First-principles data

With DFT-PBEsol, we obtain for NiPd2O4 in Cmmm (remark: doubtful: the cell and its end members may not have kept one structure) an energy of mixing from Ni3O4 and Pd3O4 in the Cmmm structure of -37.59 meV/atom.